When V$_2$CSi in R$\bar{3}$m, rhombohedral is calculated with DFT-PBEsol, the mean carrier speed at the Fermi energy is 2.846 10⁵ m/s.

We ran DFT (LDA) on zirconium nitride (ZrN) in P6$_3$/mmc, hexagonal (-1.5% [11$\bar{2}$0] uniaxial strain) (remark: doubtful) and found that its mean carrier speed at the Fermi energy is 4.817 10⁵ m/s.